{"formula": "Sr2ScRhO6", "sg": "Fm-3m", "xc": "r²SCAN", "Pugh ratio (K/G)": 1.83, "P-wave velocity V_P [km s⁻¹]": 7.20, "transverse speed of sound [km s⁻¹]": 4.05, "Debye-averaged speed of sound [km s⁻¹]": 4.51, "T_Debye [K]": 576, "κ_min [W/m·K]": 1.6}
{"formula": "C11H10N2O4", "sg": "P-1", "xc": "r2SCAN+rVV10", "elastic stiffness constant C11 [GPa]": 39.8, "elastic stiffness constant C12 [GPa]": 1.6, "elastic stiffness constant C13 [GPa]": 10.6, "elastic stiffness constant C22 [GPa]": 46.7, "elastic stiffness constant C23 [GPa]": 7.1, "elastic stiffness constant C33 [GPa]": 16.2}
{"formula": "Ac2Pa2O7", "sg": "Fd-3m", "xc": "r²SCAN", "mean Bader effective charge Q_B of Ac [e]": 2.27, "mean Bader effective charge Q_B of Pa [e]": 2.55, "mean Bader effective charge Q_B of O [e]": -1.37}
{"formula": "NaNpBr4", "sg": "Imma", "xc": "r2SCAN+rVV10 shifted to the HSE06 gap", "refractive index in the long-wavelength limit": 1.79, "electronic part of the relative permittivity (ε_el)": 3.21, "refractive index n (λ = 589 nm)": 1.84, "long-wavelength birefringence": 0.097, "Δn at 589 nm": 0.133, "Abbe no.": 20}
{"formula": "Cs2AgScCl6", "sg": "Fm-3m", "xc": "r2SCAN+rVV10 shifted to the HSE06 gap", "refractive index in the long-wavelength limit": 1.79, "electronic part of the relative permittivity (ε_el)": 3.21, "refractive index n (λ = 589 nm)": 1.83, "Abbe no.": 34, "direct absorption edge (α = 1 μm⁻¹) [eV]": 4.91, "calculated absorption onset relative to the band gap [eV]": 0.02}
{"formula": "CrSeS", "sg": "P-6m2", "xc": "r2SCAN+rVV10", "maximum local spin magnetic moment μ_spin within a sphere [Bohr magnetons]": 2.06}
{"formula": "Li2Pb2WO6", "sg": "P-3", "xc": "r2SCAN+rVV10", "hole effective mass in the ab plane [m0]": 1.1, "effective mass of holes in the c direction [m0]": 1.6}
{"formula": "NaHg2F6", "sg": "C2/m", "xc": "r2SCAN+rVV10", "Hg–F nearest-neighbor distance [Å]": 2.02, "Na–F nearest-neighbor distance [Å]": 2.19}
{"formula": "Sr3Th2PuN6", "sg": "C2/m", "xc": "r²SCAN", "average volume per atom [Å³/atom]": 18}
{"formula": "Y3NpS4", "sg": "R-3m", "xc": "r²SCAN", "average volume per atom [Å³/atom]": 21}
{"formula": "Rh4Zn2AlSn", "sg": "P4/mmm", "xc": "r²SCAN", "mean Bader effective charge Q_B of Rh [e]": -0.94, "mean Bader effective charge Q_B of Zn [e]": 0.50, "mean Bader effective charge Q_B of Al [e]": 1.97, "mean Bader effective charge Q_B of Sn [e]": 0.80}
{"formula": "ZnSi64", "sg": "P-43m", "xc": "r²SCAN", "bulk elastic modulus [GPa]": 95}